We ran r²SCAN on Ca2SrH4Te in P4mm, tetragonal and found that its theoretical density is 3.45 g/cm³, its decomposition energy (negative if stable) is 49 meV/atom and its cohesive energy is 3.16 eV per atom.
We ran r²SCAN on CoMn2Ge2 in Pmma, orthorhombic and found that its theoretical density is 7.29 g/cm³, its cohesive energy is 3.96 eV per atom and its DOS at the Fermi level is 0.422 per eV per atom.
We ran r2SCAN+rVV10 on Cs2Pt3S4 in Fmmm and found that its bulk modulus B0 is 32 GPa.
When Zr3Yb2O8 in C2/m, monoclinic is calculated with r²SCAN, the bulk modulus B0 is 132 GPa.
When Co2Li3O6 in Fdd2, orthorhombic is calculated with r2SCAN+U (remark: the magnetic order is undecided), the largest atomic magnetic moment is 1.54 μB, the Js is 0.12 T and the energy of the lowest non-ferromagnetic order relative to the ferromagnetic state is -5 meV per magnetic atom.
We ran HSE06 on HfCuTlS3 in Cmcm, orthorhombic and found that its theoretical minimum direct energy gap is 1.77 eV.
We ran PBE on zirconium carbide in P6_3/mmc, hexagonal and found that its theoretical density is 6.21 g/cm³, its decomposition energy (negative if stable) is 551 meV/atom, its cohesive energy is 7.34 eV per atom and its DOS at the Fermi level is 0.30 per eV per atom. Experiment gives ZrC (NaCl type, Fm-3m) a cohesive energy of 7.875 eV per atom. Experiment gives ZrC (face-centred cubic, Fm-3m) a density of 6.66 g/cm³ (theoretical density).
We ran HSE06 on HgMgF4 in Cmmm, orthorhombic and found that its theoretical bandgap is 4.1 eV.
We ran r2SCAN+rVV10 on β-sodium ferrite and found that its theoretical density is 3.47 g/cm³ and its cohesive energy is 4.75 eV per atom. In experiments on it, the density is 3.36 g/cm³ (β, orthorhombic, calculated from X-ray cell).
We ran r²SCAN on Ir2LiB in P6_3/mmc, hexagonal and found that its elastic shear modulus is 80 GPa and its tensile modulus is 207 GPa.
When Li2MnOTe in P4/mmm is calculated with PBE, the net spin moment is 0.0 Bohr magnetons per atom.
We ran r2SCAN+rVV10 on V4MgS5 in P-1, triclinic and found that its largest atomic magnetic moment is 2.39 μB, its Js is 0.00 T and its energy of the lowest non-ferromagnetic order relative to the ferromagnetic state is -176 meV per magnetic atom.
When Rh6Ge2B in P-62m, hexagonal is calculated with r²SCAN, the theoretical density is 10.97 g/cm³, the decomposition energy (negative if stable) is 91 meV/atom, the cohesive energy is 5.48 eV per atom and the DOS at the Fermi level is 0.86 per eV per atom.
We ran r²SCAN on LaCoOs3B4 in P-1 and found that its theoretical bandgap is 0.0 eV.
When Ti6Co8Ni8Si7 in Fm-3m is calculated with r²SCAN, the net spin moment is 0.0 Bohr magnetons per atom.
When Bi4Rh6Ba in P-6m2, hexagonal is calculated with r²SCAN, the heat of formation is -0.2 eV per atom.
When HfRb2O3 in C2/m, monoclinic is calculated with r2SCAN+rVV10, the average volume per atom is 17 A^3/atom.
We ran r²SCAN on MnHfSi in Pnma, orthorhombic and found that its theoretical density is 9.26 g/cm³, its decomposition energy (negative if stable) is -89 meV/atom, its cohesive energy is 5.48 eV per atom and its DOS at the Fermi level is 0.24 per eV per atom.
We ran r2SCAN+rVV10 on Sc3Au3Hg2S8 in R-3m, rhombohedral and found that its heat of formation is -1.0 eV per atom.
We ran r2SCAN+rVV10 on NaCl-type cesium hydride (no spin) and found that its theoretical density is 3.58 g/cm³ and its cohesive energy is 1.85 eV per atom. Experimentally, CsH (Fm-3m) has a density of 3410 kg/m³, or 3.41 g/cm³ (298 K) and a cohesive energy of 82 kcal/mol.
We ran r2SCAN+U on CoSrGe2O6 in P-31m, trigonal and found that its heat of formation is -2.1 eV per atom.
We ran r²SCAN on NaMnF4 in C2/m (remark: the magnetic order is undecided) and found that its net spin moment is 0.7 Bohr magnetons per atom.
When HgEu2O4 in C2/m, monoclinic is calculated with r²SCAN, the largest atomic magnetic moment is 5.95 μB, the Js is 1.07 T, the abs(P(EF)) is 100 % and the energy of the lowest non-ferromagnetic order relative to the ferromagnetic state is 0.0 meV per magnetic atom.
We ran r2SCAN+rVV10 on CrNiO3 in R-3, rhombohedral and found that its theoretical density is 5.66 g/cm³, its decomposition energy (negative if stable) is 23 meV/atom and its cohesive energy is 5.25 eV per atom.